DFT results

We ran DFT-HSE06 on Ga6As2PSb3 (space group P31m) and found that its calculated energy gap is 0.00 eV.